First-principles data

| formula | space group | functional | result |
|---|---|---|---|
| TiVSnC | P-3m1 | r²SCAN+rVV10, from the optical spectrum | plasma frequency of the Drude term 4.04 eV |
| CoAs$_2$O$_6$ | No. 162 | r²SCAN+U | average volume per atom 9.9 Å³ per atom |
| K2(NO3)(N3) | Amm2 | r2SCAN meta-GGA | average volume per atom 15.6 Å³ per atom |
| LiOH (lithium hydroxide) | No. 129 | rev-vdW-DF2 | magnetic moment 0.00 μB/atom |